Calculated properties

According to HSE06 hybrid DFT, a substitutional Zr impurity at the Sc site (Zr_{Sc}) in Sc₂NO [R-3m, no. 166] (1 out of 26) has an electronic density of states near the Fermi level (within about 0.4 eV) of 0.212 states/eV per atom.

According to r²SCAN+SOC, a neutral Y vacancy in YAuIn [P31m] (27-atom cell) has an electronic density of states near the Fermi level (within about 0.4 eV) of 0.462 states/eV per atom.

At the GAM level, LaRhSn3 [I4mm] shows an electronic density of states near the Fermi level (within about 0.4 eV) of 0.604 states/eV per atom.

According to r2SCAN meta-GGA, a neutral Au vacancy (site 1 of 3) in Sr2Au4AgSn3 [P-4m2] (30-atom cell) has an electronic density of states near the Fermi level (within about 0.4 eV) of 0.385 states/eV per atom.